Computed values

Compound  Space group  Method  Absorptive part of the interband relative permittivity at 3 eV  Absorptive part of the interband relative permittivity at 5 eV
Zr₆PdAs₂  P6̄2m, No. 189  r2SCAN  13  11